Computed values

Calculations on one Cr adatom on unpassivated Si(100) with buckled Si–Si dimers in a p(2×2) arrangement with r²SCAN+rVV10 (remark: this method missed its lab check on barriers; the adatom is metastable, as it's lower once it enters or rearranges the surface; probably depends on the cell's size) yield a lowest hopping diffusion barrier of 0.431 eV.
Calculations on a Ga atom (bonded to 5 O; 3.83 Å from the defect) (the higher in coupling of 2 such) at interstitial H (charge -1; as H on metal; nearest metals Ga at 1.8 Å, In at 1.9 Å, Ga at 2.5 Å, Ga at 2.9 Å and Ga at 3.1 Å) in In-Ga-O in the amorphous phase (In:Ga at. ratio 2:1) with HSE06 on r²SCAN geometries (remark: such values missed their lab check; a learned potential made the glass; usually not the lowest form at this charge) yield a ⁷¹Ga NMR quadrupolar coupling parameter C_Q of 21.1 MHz.
With r²SCAN, we obtain for a nitrogen–zinc defect pair (N_O–Zn_In) in cubic In2O3 (charge +3, C1 symmetry, local vibrational mode: the 2nd highest of 3, an asymmetric O-N-O stretch) (remark: its lab check passed, but had no case like this) a harmonic wavenumber ν̃ of 946 cm⁻¹ and a ν̃_harm (¹⁴N → ¹⁵N at the defect's N) of 926 cm⁻¹.
Calculations on diffusion of interstitial iodine in HfN (Fm-3m, #225) (resting state: I_N + kicked-out N) with r²SCAN+rVV10 + harmonic transition-state theory on rescaled r²SCAN geometries and vibrations (remark: not checked against measurements; the lowest interstitial has a host atom off its site, which may take a high barrier to reach; the small cell strains the interstitial, raising its energy; the small cell strains the saddle, raising its energy; a lower path may have been missed; most of the impurity would be trapped at vacancies, so a measured diffusivity would be lower; reaching this path from the most stable site may cost more) yield a log10 of the diffusion coefficient in m²/s at 100 °C of -55.6, a log10 of the diffusion coefficient in m²/s at 400 °C of -34.0, a log10 of the diffusion coefficient in m²/s at 800 °C of -24.0, an activation energy for diffusion from the Arrhenius slope at 400 °C of 3.59 eV and a log₁₀ of the diffusivity prefactor in m²/s at 400 °C of -7.1.
Calculations on a missing antimony atom (v_Sb) in zinc-blende GaSb (charge-state-specific ground-state geometry) with r²SCAN (remark: not checked against measurements) yield a relaxation volume for q = +1, E_F at the VBM of -11.7 Å^3, a relaxation volume ΔV_rel of the +1 charge state, Fermi energy at the conduction band edge of 10.9 Å^3, a minimum dE_f/dε over defect orientations for biaxial tensile strain in the (001) plane, q = +1, E_F at the VBM of 19 meV/%, an upper bound over defect orientations of the formation energy change per unit tensile biaxial strain in the (001) plane, charge +1, Fermi level at VBM of 98 meV/%, a minimum ∂E_form/∂ε over orientations, uniaxial tension along [110] with lateral relaxation, charge state +1, Fermi level at E_v of -9 meV/% and a maximum strain derivative of the defect formation energy over orientations, uniaxial tension along [110], charge state +1, Fermi level at the VBM of 104 meV/%.
With r²SCAN+rVV10 on rescaled rev-vdW-DF2 geometries, we obtain for O diffusion into the Si/Ti-terminated TiSi(210) surface (axes b < c < a, the most weakly bound atom of an adsorbed layer of 10.3 O atoms/nm² (10 per cell), with the others left on the surface, from its most stable site up to 2.15 Å deep to that 2.15 to 4.3 Å deep) (remark: not checked against measurements) an effective barrier for the overall process, ZPE not included of 3.05 eV.
With optB86b-vdW on r²SCAN geometries, we obtain for nickel-site tungsten (W_Ni) in Ni3Si (Pm-3m, #221) (chemical potentials bounded by the elemental phases or spontaneous vacancy formation, competing compounds not considered) (remark: not checked against measurements) a solution energy of W under Ni-rich conditions, relative to bulk W of 1.76 eV and a solution energy of W under Si-rich conditions, relative to bulk W of 1.16 eV.
With r²SCAN, we obtain for MgZnO2(Pmc21):Ce_Zn 6.25%, 1.3×10²¹ cm⁻³ (ordered alloy, neutral dopants in a periodic supercell, undoped r2SCAN lattice parameters) (remark: not checked against measurements; dopant states pin the Fermi level, so the carrier count is an estimate) a change in the Fermi level's height above the CBM on including SOC (rigid bands of the undoped host filled with as many electrons) of 0.000 eV.
Calculations on the band of the O-H stretch of weakly hydrogen-bonded OH bonded to Ga and In (one mode per cell) at the reacting site after the step O-H* + O-SiMe2(NMe2)* → (O)2SiMe2* + HNMe2 (earlier: SiMe2(NMe2)2 binds at O-H and loses NMe2 as HNMe2) on amorphous InGaZnO4 with 6.9 OH per nm² (1.2 nm² cell) with rev-vdW-DF2 (remark: not checked against measurements; one small patch, and a learned potential made the glass; the product may have lower forms) yield an infrared intensity per cell for polarization perpendicular to the surface of 25 km/mol.
Calculations on the reaction Ge-O + NH3 → Ge-NH2 + H-O of one molecule with one Ge-O bond in a-GeO2 (representative site, bond 1.76 Å, attacked Ge O-coordinated at 1.76, 1.76, 1.76 and 1.77 Å, leaving O 2×Ge at 126° to the bond) with PBE0-D3(BJ) on r²SCAN+rVV10 geometries (remark: barely checked against measurements; a learned potential made the glass; other bonds change too; probably about 0.2 eV too low, to judge by coupled cluster on molecules; the highest of 2 saddles; includes the molecule's move from another atom, where it may react more easily; a higher saddle may lie on the way) yield an energy barrier relative to the most stable pre-reaction complex at the bond of 2.05 eV.
With RPBE on r²SCAN+rVV10 geometries, we obtain for Cs adatom on a free-standing 1T-TiS2 monolayer with a nearest-neighbour S divacancy across the layer, one vacancy in the top and one in the bottom face (remark: not checked against measurements; the empty opening is metastable; assumes that the spin changes freely) a through-sheet diffusion barrier from where the atom lands of 3.36 eV.
Calculations on the dissociation of adsorbed CH3N(CH)CHC(CH2)O into adsorbed CH3NCHC(CH2)O and CH on Ni/Si-terminated NiSi(010) (lattice parameters b < a < c) with harmonic transition-state theory on RPBE//rev-vdW-DF2 yield a decadic logarithm of the forward rate coefficient in s⁻¹ at 200 °C of -0.8, a decadic logarithm of the forward rate coefficient in s⁻¹ at 300 °C of 1.5, a decadic logarithm of the forward rate coefficient in s⁻¹ at 400 °C of 3.2 and a log10 k_b (s⁻¹ per site, unit coverages) at 300 °C of -3.9.
With rev-vdW-DF2, we obtain for the band of the bend of CH bonded to two C and Hf (the 4th highest in wavenumber of 5 such; 5 modes per cell) at the reacting site after the step N-H* + Hf(MeCp)2Me(OMe) → N-Hf(MeCp)2(OMe)* + CH4 on β-Si3N4(0001) covered with NH2 (6.0 nm⁻²) and NH (6.0 nm⁻²) (A_cell = 1.5 nm²) (remark: not checked against measurements; the product may have lower forms) an infrared intensity per cell for polarization perpendicular to the surface of 43 km/mol.
Calculations on a surface Ru atom (bonded to 9 Ru, and to F of the adsorbate; level with the adsorbate-free surface's top heavy atom; one of 3 alike) beside intact adsorbed TiF4 on pristine ruthenium (0001) substrate (adsorbed at a surface density of 0.99 × 10¹⁴ per cm²) with PBEsol ΔSCF on r²SCAN+rVV10 geometries (remark: its lab check passed, but had no case like this) yield a Ru 3d5/2 core-level binding energy relative to E_F (calibrated against one experimental peak) of 279.86 eV and a Ru 3d5/2 relative binding energy (substrate line set to zero) of -0.13 eV.
With B2GP-PLYP-D3(BJ)//ωB97X-D3(BJ), we obtain for the gas-phase ion-pair formation e⁻ + Sb(NEtMe)2(OH) → Sb(NEtMe)2⁺ + OH⁻ + e⁻ (remark: not checked against measurements) a 0 K thermochemical threshold energy of 7.67 eV.
Calculations on Fe on Ga's site next to Si on Ga's site in wurtzite GaN (P63mc) (charge +1, spin 5/2, about C1 symmetry, nucleus: Ga with 4 N at 1.94 to 1.96 Å, 3.18 Å from the atom with the most spin) with PBEsol on HSE06 geometries (remark: the isotropic part lacks core polarization) yield a ⁶⁹Ga isotropic hyperfine coupling of 9.63 MHz and an axial hyperfine coupling constant b of ⁶⁹Ga (with A∥ = a + 2b) of 1.36 MHz.